{"compound": "olivine LiFePO4", "expt.": "formation enthalpy = -1616 kJ/mol (triphylite, 298 K)", "method": "r2SCAN+U", "E_form [eV/atom]": -2.36}
{"compound": "Ti2W7N10", "space_group": "P4/mbm", "system": "no spin", "method": "r2SCAN", "E_form [eV/atom]": -0.76}
{"compound": "Ta3S4", "space_group": "P3m1, #156", "method": "r2SCAN+rVV10", "E_form [eV/atom]": -1.06}
{"compound": "TiMo2Au", "space_group": "P4/mmm", "method": "r2SCAN", "E_form [eV/atom]": -0.24}
{"compound": "La3Al2N3", "space_group": "I4/mmm, #139", "method": "r2SCAN", "E_form [eV/atom]": -1.20}
{"compound": "Na2PdPtCuAg", "space_group": "P-1, #2", "method": "r2SCAN", "E_form [eV/atom]": -0.19}
{"compound": "Cs3HfMo2(SO4)6", "space_group": "P3", "method": "r2SCAN+U", "E_form [eV/atom]": -1.96}
{"compound": "Ca20Si8O33(CO3)3", "space_group": "P1, #1", "method": "r2SCAN", "E_form [eV/atom]": -3.08}